Q: What does PBEsol on HSE06 geometries give for C on O's site next to F on O's site in HfZrO4 (space group Pc) (polar orthorhombic phase, Hf and Zr in alternate (001) planes, charge -2, spin 1/2, on the O site with 1 Hf and 2 Zr at a mean 2.11 Å and the O site with 2 Hf and 2 Zr at a mean 2.19 Å, about C1 symmetry, nucleus: O with 2 Hf at 2.13 to 2.18 Å and 2 Zr at 2.14 to 2.18 Å, 2.18 Å from the atom with the most spin)?
A: The a_iso(¹⁷O) is -0.01 MHz, the ¹⁷O dipolar hyperfine coupling T (A∥ = a_iso + 2T) is -5.82 MHz, the ¹⁷O quadrupolar coupling constant CQ is -0.83 MHz and the atomic spin population (Voronoi partitioning) is 0.075 electrons.

Task: estimate the PBEsol on HSE06 geometries result for Ag incorporated on the Hf sublattice (AgHf) in monoclinic hafnium oxide (space group P21/c, No. 14) (charge 0, spin 1/2, about C1 symmetry, nucleus: O with 3 Hf at 2.06 to 2.16 Å and 1 O at 2.36 Å, 2.36 Å from the atom with the most spin).
Answer: a_iso(¹⁷O) -24.8 MHz, ¹⁷O dipolar hyperfine coupling T (A∥ = a_iso + 2T) -36.8 MHz, ¹⁷O quadrupolar coupling constant CQ -3.34 MHz and atomic spin population (Voronoi partitioning) 0.235 electrons

Q: What does HSE06 give for Ge incorporated on the La sublattice paired with Si incorporated on the La sublattice (GeLa–SiLa) in A-lanthanum oxide (charge -1, spin 1/2, about C1 symmetry, nucleus: O with 1 Ge at 1.95 Å and 3 La at 2.40 to 2.43 Å, 1.95 Å from the atom with the most spin) (remark: this charge is never the stable one)?
A: The a_iso(¹⁷O) is -3.84 MHz, the ¹⁷O dipolar hyperfine coupling T (A∥ = a_iso + 2T) is -7.81 MHz, the ¹⁷O quadrupolar coupling constant CQ is -3.10 MHz, the electric field gradient asymmetry parameter is 0.06, the atomic spin population (Voronoi partitioning) is 0.059 electrons and the PAW-sphere s spin population of the atom is 0.001 electrons.

Task: estimate the r2SCAN on HSE06 geometries result for Mg incorporated on the Al sublattice paired with Zn incorporated on the Al sublattice (MgAl–ZnAl) in α-alumina (charge -1, spin 1/2, about C1 symmetry, nucleus: O with 3 Al at 1.82 to 1.92 Å and 1 Zn at 1.95 Å, 2.66 Å from the atom with the most spin) (remark: HSE06, which gave the structure, may spread the hole too far; in a test radical the isotropic part was over 25% off the all-electron value).
Answer: a_iso(¹⁷O) -6.50 MHz and ¹⁷O dipolar hyperfine coupling T (A∥ = a_iso + 2T) -6.82 MHz

Task: estimate the PBEsol on HSE06 geometries result for Bi on Y's site in cubic Y2O3 (space group Ia-3) (charge -1, spin 1/2, on the Y site with 6 O at a mean 2.28 Å, about C3 symmetry, nucleus: O with 4 Y at 2.25 to 2.31 Å, 3.96 Å from the atom with the most spin, mean of 3 alike) (remark: this charge is never the stable one).
Answer: a_iso(¹⁷O) -8.36 MHz, ¹⁷O dipolar hyperfine coupling T (A∥ = a_iso + 2T) -1.97 MHz, ¹⁷O quadrupolar coupling constant CQ -0.76 MHz and atomic spin population (Voronoi partitioning) 0.034 electrons

Q: What does DD-PBE0 on HSE06 geometries give for B incorporated on the Mg sublattice paired with Na incorporated on the Mg sublattice (BMg–NaMg) in magnesium oxide (charge +1, spin 1/2, about C1 symmetry, nucleus: O with 4 Mg at 2.02 to 2.15 Å and 1 Na at 2.27 Å, with the most spin)?
A: The a_iso(¹⁷O) is -42.4 MHz, the ¹⁷O dipolar hyperfine coupling T (A∥ = a_iso + 2T) is -123 MHz, the ¹⁷O quadrupolar coupling constant CQ is -15.9 MHz and the atomic spin population (Voronoi partitioning) is 0.831 electrons.

Q: What does HSE06 give for Tc incorporated on the Ti sublattice (TcTi) in rutile titanium dioxide (space group P42/mnm, No. 136) (charge +2, spin 1/2, about C2 symmetry, nucleus: O with 1 Tc at 1.74 Å and 2 Ti at 2.20 Å, 1.74 Å from the atom with the most spin)?
A: The a_iso(¹⁷O) is 4.18 MHz, the ¹⁷O dipolar hyperfine coupling T (A∥ = a_iso + 2T) is 2.66 MHz, the ¹⁷O quadrupolar coupling constant CQ is -0.87 MHz, the electric field gradient asymmetry parameter is 0.36, the atomic spin population (Voronoi partitioning) is -0.032 electrons and the PAW-sphere s spin population of the atom is -0.001 electrons.

Q: What does HSE06 give for Al on Si's site next to Y on Zr's site in ZrSiO4 (space group I41/amd) (charge -1, spin 1/2, about Cs symmetry, nucleus: O with 1 Al at 1.80 Å, 1 Zr at 2.28 Å and 1 Y at 2.30 Å, with the most spin)?
A: The a_iso(¹⁷O) is -43.7 MHz, the ¹⁷O dipolar hyperfine coupling T (A∥ = a_iso + 2T) is -128 MHz, the ¹⁷O quadrupolar coupling constant CQ is -15.3 MHz, the electric field gradient asymmetry parameter is 0.08, the atomic spin population (Voronoi partitioning) is 0.868 electrons and the PAW-sphere s spin population of the atom is 0.012 electrons.